Calculated properties

* rock-salt ThC (Fm-3m), (001) surface, 5.3 Å film: DFT-HSE06 (remark: doubtful: it includes the strain energy of another functional's geometry) surface energy σ 0.78 J m-2
* CsNaPH(11-20) surface (P3m1, no. 156), slab thickness = 15.2 Å: HISS (remark: doubtful: it includes the strain energy of another functional's geometry) surface energy σ 0.33 J m-2
* Zr2RhAu6(100) surface (C2/m, no. 12), slab thickness = 12.0 Å: DFT-HSE06 (remark: doubtful: it includes the strain energy of another functional's geometry) surface energy σ 1.32 J m-2
* ScTaN2 (P63/mmc), (11-20) surface, 7.6 Å film: MACE-MPA-0 (machine-learned potential) surface energy σ 2.48 J m-2